We ran r²SCAN on tetragonal Al4Ta2Sc (No. 139) and found that its phonon-limited resistivity at 300 K along the best direction in r2SCAN is 17.71 μΩ cm, its ratio of the highest to the lowest resistivity by direction in r2SCAN is 1.17, its phonon-limited resistivity at 77 K by Ziman's formula in r2SCAN is 2.64 μΩ cm, its rise of the phonon-limited resistivity with temperature at 300 K in r2SCAN is 0.377 % per K, its Drude lifetime of the electrons at 300 K in r2SCAN is 16.3 fs and its plasma energy in r2SCAN is 3.92 eV.